Simulation summary

| Crystal | System | Theory | Remark | ΔE_TS (vs. separated reactants) [eV] | ΔE‡ (from the adsorbed state) [eV] | Change in transition-state energy due to the inhibitor (inhibited − uninhibited, most favorable site on each) [eV] |
|---|---|---|---|---|---|---|
| methylated amorphous SiO2 (a model of SiOCH), with 2.8 Si-CH3 and 1.4 OH per nm² | reaction Ru(tmm)(CO)3 → Ru(tmm)(CO)2* + CO (Ru(tmm)(CO)3 = tricarbonyl(trimethylenemethane)ruthenium) at a full inhibitor layer of acetic acid (bound by AcOH + OH* → C2H3O2* + H2O; 0.7 per nm²), 1.45 nm² cell | r2SCAN+rVV10 | not checked against measurements; an unconfirmed saddle; one patch of a glass that a learned potential made; the slab may have a lower form | 1.22 | 1.74 | 0.02 |